DFT results

We ran HSE on ZnMnY2C in #123 (remark: doubtful: it relaxed to a cell whose proportions differ from the given one's by over 8%) and found that its volume is 19.9 Å³ per atom.

We ran r²SCAN on ordered In0.25Ga0.5Al0.25P in #12 and found that its mean distance from the P site to its 6 nearest neighbours is 2.613 Å.

We ran GGA-PBEsol on SnInRh in #46 and found that its bulk modulus is 117 GPa.

We ran r2SCAN+SOC on Co2NiGe2 in R3m (-1.6% uniaxial strain along [11-20]) and found that its density of states within about 0.2 eV of the Fermi level is 0.489 states/eV per atom.